Within HSE06-D3(BJ)//r²SCAN+rVV10, Mo(CO)6 adsorbed on a full inhibitor layer of HCOOH (bound by HCOOH + OH* → CHO2* + H2O; 4.5 per nm²), less one molecule per cell, on amorphous Al₂O₃ with 7.2 OH per 100 Å² of surface (1.11 nm² supercell) (remark: not checked against measurements; one patch of a glass that a learned potential made; the slab has a lower form) is found to have a molecular ΔE_ads (negative for binding) of -0.74 eV. Within r²SCAN with HSE06 band edges, a Sn_{Ti} center in anatase TiO₂ (best-case growth conditions for incorporation, μ_Sn = 0 eV and μ_Ti = -4.39 eV with the elemental standard states as zero) (remark: not checked against measurements) is found to have a defect formation energy ΔH_D,q (q = +2, E_F = E_V) of -0.26 eV, a defect formation energy ΔH_D,q (q = 0, E_F = E_V) of 0.57 eV and a formation energy for E_F in the middle of the band gap of 0.57 eV. Within HSE06 on r²SCAN geometries, an O atom (bonded to 1 In and 2 Zn; to 1 In, 1 Ga and 2 Zn without the defect; 3.40 Å from the defect) at interstitial H (charge +1; as a hydroxyl; nearest metals Ga at 2.4 Å, In at 2.4 Å, In at 2.7 Å, Zn at 2.8 Å and Zn at 3.0 Å) in amorphous phase of In-Ga-Zn-O with 2:1:2 cation stoichiometry (remark: such values missed their lab check; a learned potential made the glass) is found to have a ¹⁷O quadrupole coupling C_Q (eQV_zz/h) of 4.18 MHz. Within LAK on r²SCAN geometries, a Zn atom (bonded to 5 O at 2.02 to 2.07 Å) in amorphous In-Zn-O with In:Zn = 5:1 (no defects, quench #1) (remark: such values missed their lab check; a learned potential made the glass) is found to have a ⁶⁷Zn quadrupole coupling C_Q (eQV_zz/h) of 18.2 MHz. Within harmonic transition-state theory on r²SCAN+rVV10//rev-vdW-DF2, C₂H₅(ads) → CH₃(ads) + CH₂(ads) on Si-terminated t-WSi₂(112) (remark: the same calculation in rev-vdW-DF2 missed its lab check on barriers) is found to have a log10 k_fwd (s⁻¹) at 200 °C of -13.9, a log10 k_fwd (s⁻¹) at 300 °C of -9.2 and a log10 k_fwd (s⁻¹) at 400 °C of -5.9. gaseous Cu(dmap) (name: (1-dimethylamino-2-propoxo)copper) was studied in binary-encounter-Bethe (BEB) theory on Hartree-Fock orbitals with an ωB97M-V threshold (remark: not checked against measurements; its ionization threshold is unsure; Hartree-Fock's electronic state may differ from DFT's), where its total electron impact ionisation cross-section at 50 eV equals 16.8 Å², its total electron impact ionisation cross-section at 70 eV equals 18.7 Å², its total electron impact ionisation cross-section at 100 eV equals 19.1 Å², its total electron impact ionisation cross-section at 200 eV equals 16.5 Å², its total electron impact ionisation cross-section at 500 eV equals 10.5 Å² and its total electron impact ionisation cross-section at 1000 eV equals 6.60 Å². A Si atom (bonded to N and 3 C) of intact adsorbed SiMe3(NMe2) on adsorbate-free Cu(111) (coverage = 1.14/nm2) was studied in r²SCAN ΔSCF on r²SCAN+rVV10 geometries (remark: not checked against measurements), where its initial-state part of the Si 2p3/2 shift (relative to Si bonded to N and 3 C in gaseous SiMe3(NMe2), after adding the adsorbate-free surface's work function) equals 1.68 eV. the reaction Ti(Cp)* → Ti(cyclo[CCHCHCHCH])* + H* on Si-terminated C54-TiSi2(111) was studied in r²SCAN+rVV10//rev-vdW-DF2 (remark: the same calculation in rev-vdW-DF2 missed its lab check; the barrier may be too low, as DFT didn't follow the whole path), where its activation energy (E_a) relative to the adsorbed reactant state equals 1.97 eV. Within RPBE on rescaled rev-vdW-DF2 geometries, Al/Ru-terminated RuAl(110) with one outermost Al atom replaced by B (remark: the same calculation in rev-vdW-DF2 missed its lab check on pure metals) is found to have an E_form(B_Al) with respect to BH₃(g) − 3/2 H₂(g) and solid Al of 0.60 eV and an energy change on moving the impurity to this site from an equivalent site 4.2 Å below the surface of -0.60 eV. wurtzite Al0.75Sc0.25N with O on 6.25% of the anion sites and compensating vacancies on 2.08% of the cation sites ((0001) film at +3% biaxial strain, one quasi-random Al35Sc12N45O3 cell) was studied in r²SCAN+rVV10 (remark: not checked against measurements), where its unit-cell dimension a equals 3.318 Å and its c-axis length equals 4.838 Å. Within r²SCAN+rVV10//rev-vdW-DF2, the reaction AlHBr* → AlH* + Br* on W(110) (remark: the same calculation in rev-vdW-DF2 missed its lab check) is found to have an activation energy (E_a) relative to the adsorbed reactant state of 0.33 eV. Within DFT (PBEsol), the hcp Ru(0001) / 4 atomic planes of hcp Ti(0001) / hcp Ru(0001) junction (listed from the bottom up, matched at 16:13:16 surface cells, strained by up to 1.5%, each crystal's close-packed rows turned from the last one's by 14° then 14°) (remark: the same calculation in r2SCAN missed its lab check; an idealized interface) is found to have a W_ad (Ti/upper Ru) of 5.30 J m⁻². Pyridine adsorbed on amorphous Ta₂O₅ with 4.7 OH per 100 Å² of surface (1.27 nm² supercell) was studied in transition-state theory on optB88-vdW//r²SCAN+rVV10 (remark: not checked against measurements; one patch of a glass that a learned potential made; the slab has a lower form), where its activation energy of non-dissociative desorption at 250 °C (Arrhenius) equals 1.39 eV, its log10 of the first-order rate constant for molecular desorption in s⁻¹ at 150 °C equals 0.5, its log10 of the first-order rate constant for molecular desorption in s⁻¹ at 250 °C equals 3.7, its log10 of the first-order rate constant for molecular desorption in s⁻¹ at 350 °C equals 5.8 and its log10 of the first-order rate constant for molecular desorption in s⁻¹ at 450 °C equals 7.3. Within transition-state theory on PBE0-D3(BJ)//ωB97M-V, the gas-phase reaction Mo(NtBu)2(Me-amd)2 + NH3 → Mo(NtBu)2(NH2)(Me-amd) + HMe-amd (Me-amd: N,N'-dimethylacetamidinato) (remark: not checked against measurements; the saddle lies below the separated products; the barrier from the reactants' complex may be much higher) is found to have a log10 k_eff (s⁻¹) per molecule at 100 Pa co-reactant pressure and 200 °C of -1.2, a log10 k_eff (s⁻¹) per molecule at 100 Pa co-reactant pressure and 300 °C of -0.8 and a log10 k_eff (s⁻¹) per molecule at 100 Pa co-reactant pressure and 400 °C of -0.5. tetragonal ZrO₂:Ce (P42/nmc, Ce at 6.25% of cations) (+2% biaxial strain relative to the polar phase's (111) plane, lowest-energy orientation for this phase, one Zr₃₀Ce₂O₆₄ SQS cell) was studied in DFT (r2SCAN) (remark: the same calculation in r2SCAN+rVV10 missed its lab check; the tetragonal cell is distorted, and is tetragonal only on average; linear only in small fields), where its ⟨ε^S⟩, static relative permittivity equals 64.9, its strain-clamped static relative permittivity normal to the film, c axis at about 55° to the normal equals 50.9, its smallest principal static relative permittivity, strain-clamped equals 20.4, its intermediate principal component of the static permittivity tensor (clamped) equals 52.2 and its largest principal static dielectric constant at fixed strain equals 122.2. perovskite SrTiO3 with 2 Na for Sr and 1 O vacancy in 4 formula units (lowest arrangement found, stress-free, space group Cm, pseudocubic axes a ≤ b ≤ c) was studied in DFT-LDA (remark: the same calculation in r2SCAN+rVV10 missed its lab check; omits the quantum motion that keeps real SrTiO3 non-polar), where its soft phonon frequency for polarization along a equals 129 cm^-1, its soft-mode frequency ω_s in the b direction equals 197 cm^-1, its soft-mode frequency along the c axis equals 113 cm^-1, its soft-mode fraction of the ionic dielectric constant along a equals 0.13, its Δε_soft/ε_ion along b equals 0.10 and its fraction of the c-axis ionic permittivity due to the soft mode equals 0.19. Within DFT (r2SCAN), the metal with the most spin at interstitial H (charge 0; with a neutral H atom or a hole on O) in amorphous InGaZnO4 of low density (5.24 g/cm³) (remark: a learned potential made the glass; the isotropic part lacks core polarization; such forms are almost never the stable ones; some sites ionize in HSE06) is found to have an isotropic ⁶⁷Zn hyperfine coupling (mean over 6 sites where that is Zn) of -48.0 MHz, an isotropic ⁶⁷Zn hyperfine coupling (lowest of 6 sites where that is Zn) of -91.0 MHz, an isotropic ⁶⁷Zn hyperfine coupling (highest of 6 sites where that is Zn) of -4.0 MHz and a scatter (1σ) of the isotropic ⁶⁷Zn hyperfine coupling (over 6 sites where that is Zn) of 34 MHz. Within r²SCAN+rVV10, SiH3(NMe2) adsorbed on amorphous SiO2 with 4.1 OH per nm² (coverage 0.69 × 10¹⁴ cm⁻², molecular state) (remark: one small patch, and a learned potential made the glass; the surface is metastable, as it has a lower form) is found to have an O-H(surf)···N hydrogen bond length (shortest, H···N) of 1.63 Å, a largest Δd(Si-N) on adsorption of 0.035 Å, a largest Δd(C-N) on adsorption of 0.025 Å and a largest Δd(Si-H) on adsorption of -0.012 Å. Within RPBE, a perfect crystal of CsCl-type NiAl (T = 0 K, pulled ⊥ (111), fixed transverse lattice, no shear, minimal cell (no slip possible), σ > 0 in tension) is found to have a tensile stress at 30% strain of 23.2 GPa and a tensile stress at 33% strain of 23.0 GPa. Within r²SCAN + T-matrix and Boltzmann transport, a Hg_{Ga} center in hexagonal GaN (-1 charge state, excluding phonon scattering by free carriers, isotropic average) (remark: this method missed its lab check on dopants that give free carriers; the defect's scattering is probably a little low) is found to have a threshold defect concentration (10% decrease in lattice thermal conductivity κ_lat, 300 K) of 2e+18 per cm³ and a threshold defect concentration (50% decrease in lattice thermal conductivity κ_lat, 300 K) of 5.2e+19 per cm³. the bcc W(110) / Pd3Si-terminated Fe2P-type Pd2Si(0001) junction (stack given from the bottom upwards, 21:4 matched surface cells, coherency strain up to 1.9%, azimuthal misorientation 14° between successive crystals' close-packed rows) was studied in DFT (r2SCAN) (remark: an idealized interface), where its interface interlayer spacing, W below, Pd₂Si above equals 2.24 Å, its interfacial W-Si bond length (shortest), lower W and upper Pd₂Si equals 2.47 Å and its interfacial W-Pd bond length (shortest), lower W and upper Pd₂Si equals 2.63 Å. Within LAK on r²SCAN geometries, a Zn atom (neighbours O at 1.90, 1.90, 2.09 and 2.13 Å; nearest metal Ga at 2.74 Å; 2.23 Å from the defect) at an O vacancy (charge +1; the missing O was bonded to 1 Ga and 3 Zn; nearest metals Ga at 1.5 Å, Zn at 1.9 Å, Zn at 2.2 Å, Zn at 2.3 Å and Zn at 3.4 Å) in amorphous Ga-Zn-O with Ga:Zn = 1:5 (remark: a learned potential made the glass; this form is never the stable one in HSE06) is found to have a l = 0 component of the spin population in the atom's PAW augmentation sphere of -0.003 electrons, a spin-up minus spin-down p occupancy of the atom's PAW sphere of -0.001 electrons and a l = 2 spin population in the atom's PAW augmentation sphere of 0.010 electrons. Within ωB97M-V//ωB97X-D3(BJ), gaseous Ag(CO) (name: carbonylsilver) (remark: not checked against measurements) is found to have an IE_v of 6.79 eV, an adiabatic ionization potential of 6.31 eV, a vertical EA of 0.92 eV, an adiabatic electron affinity EA_ad (anion fragments into a weakly bound complex) of 1.11 eV and a negative-ion vertical detachment energy (ion made up of loosely held fragments) of 1.13 eV. Within HSE06 + Boltzmann transport with a constant mean free path, LaRh₂B₂C (I4/mmm) (r2SCAN-relaxed structure) (remark: the same calculation in r2SCAN missed its lab check) is found to have an ordinary Hall coefficient R_0 at 295 K in a weak field parallel to a (negative for electron-like carriers) of 1.48 ×10⁻¹⁰ m³/C, a low-field ordinary Hall coeff. (295 K, B ∥ c, n-type negative) of 2.65 ×10⁻¹⁰ m³/C and a directional mean of the ordinary Hall coefficient for ω_cτ ≪ 1 at 295 K (R_H < 0 for electrons) of 1.87 ×10⁻¹⁰ m³/C.